DFT results

According to r²SCAN+rVV10, Ge₂SiAs₃ (space group C2/m) has an effective mass of electrons in the layer plane of 0.27 m_e, an n-type DOS effective mass of 0.83 m_e, a Nc at 300 K of 1.9e+19 per cm³, an energy difference between the first and second conduction bands of 0.21 eV, a hole effective mass mh* of 0.48 m_e and a mh* (∥ layers) of 0.69 m_e. According to r²SCAN+rVV10, InCr2Te4 (space group Fd-3m) has a DOS at the Fermi level (SOC included) of 0.34 per eV per atom. According to r2SCAN, TaMnPd₁₄ (space group P4/mmm) has a magnetic moment per atom of 0.32 μB per atom. At the r²SCAN+rVV10 shifted to the HSE06 gap level, KAg₃Te₂ (space group C2/m) shows a refractive index at 589 nm for light polarized along b of 3.01, an index of refraction at 35° to the a-axis for a wavelength of 589 nm of 3.13 and a refractive index at 589 nm at 11° to the c axis of 3.55. According to r2SCAN, TiP2O7 (space group C2/c) has a theoretical smallest direct band-gap energy Eg,dir of 3.33 eV. According to HSE06, Cs₂USe₃ (space group Cmcm) has a theoretical band gap of 2.46 eV. At the r2SCAN level, lutetium orthoarsenate (space group I4₁/amd) shows a stiffness matrix element C11 of 271 GPa, a stiffness matrix element C12 of 45.2 GPa, a stiffness matrix element C13 of 102 GPa, a stiffness matrix element C33 of 350 GPa, a stiffness matrix element C44 of 74.0 GPa and a stiffness matrix element C66 of 25.1 GPa. According to r2SCAN, Y2CoGa (space group Amm2) has an average volume of yttrium atoms by Bader partitioning of 17.9 Å^3, an average volume of cobalt atoms by Bader partitioning of 26.3 Å^3 and an average volume of gallium atoms by Bader partitioning of 27.1 Å^3. According to r2SCAN, La2Zr2O5Se2 (space group I4/mmm) has a La 5d orbital occupancy per atom of 1.5, a barycentre of the filled part of the La 5d band referenced to the valence band edge Ev of -3.14 eV, a La 4f orbital occupancy per atom of 0.2, a barycentre of the filled part of the La 4f band referenced to the valence band edge Ev of -2.00 eV, a Zr 4d orbital occupancy per atom of 1.8 and a barycentre of the filled part of the Zr 4d band referenced to the valence band edge Ev of -4.62 eV. At the r²SCAN+U level, MnSnGeO₅ (space group C2/c) shows a Mn 3d orbital occupancy per atom of 5.1, a barycentre of the filled part of the Mn 3d band referenced to the valence band edge Ev of -2.30 eV, a Sn 5s orbital occupancy per atom of 0.6, a barycentre of the filled part of the Sn 5s band referenced to the valence band edge Ev of -7.18 eV, a Sn 5p orbital occupancy per atom of 0.9 and a barycentre of the filled part of the Sn 5p band referenced to the valence band edge Ev of -4.59 eV. At the r2SCAN level, Sr3Pt3Al (space group Cmcm) shows an abs. cross section per particle volume (small sphere in water, 400–700 nm) of 28 μm²/μm³ and an abs. cross section per particle volume (small sphere in water, 700–1350 nm) of 7.4 μm²/μm³. According to r²SCAN shifted to the HSE06 gap, Mg₃WO₆ (space group P2₁/c) has a n(0) of 2.05, an electronic contribution to the dielectric constant of 4.20, an index of refraction n for 589 nm light of 2.11, a static electronic birefringence of 0.060, a birefringence Δn at 589 nm of 0.071 and an Abbe number Vd of 24.